NaMnCrCl6 [R3]; DFT-r2SCAN; theoretical band gap: 1.76 eV
Fe$_3$Sb [I4/mmm]; DFT-r2SCAN; largest atomic moment: 2.82 μB; magnetisation: 1.65 T; size of the spin polarisation at Fermi level: 43 %; lead of parallel spins over the best other order: 84.6 meV per magnetic atom
Cs$_4$NiAg$_2$O$_2$ [P4$_2$/mmc]; DFT-PBE; magnetic moment: 0.22 μB per atom
Ba$_3$LaAs$_3$ [R3c]; HSEsol; volume: 32.5 Å³ per atom
ordered ZrBr$_{1.5}$Cl$_{0.5}$ [Cm], start: r²SCAN; G0W0 from r2SCAN; least direct gap by G0W0 from r2SCAN: 0.97 eV; excess of the least direct gap over the band gap by G0W0 from r2SCAN: 0.00 eV
Zr$_5$VSb$_3$ [P6$_3$/mcm]; DFT-PBE; magnetic moment: 0.00 μB per atom
Ge$_3$VO$_8$ [Cmmm], double counting: following, kelvin: 600; PBEsol+DMFT at 600 K; magnetic ions' share of the states at the poorer edge of that gap: 84 %
Cs$_2$Os$_2$O$_9$ [R$\bar{3}$m]; DFT-r2SCAN; theoretical least direct gap: 1.83 eV